Calculated properties

| Formula | System | Functional | Remark | log10 of the probability of reaction per impinging gas molecule at 300 °C, provided the layer does not block it |
|---|---|---|---|---|
| reaction Mo((CH3)3CN)2(N(CH3)2)2* → Mo((CH3)3CN)2(CH3NCH2)(N(CH3)2)* + H* on Mo(110) precovered with 4.6 O per nm² | A = 1.75 nm² | harmonic transition-state theory on RPBE//rev-vdW-DF2 | may be too fast, as any rise to the separated fragments isn't counted | -18.6 |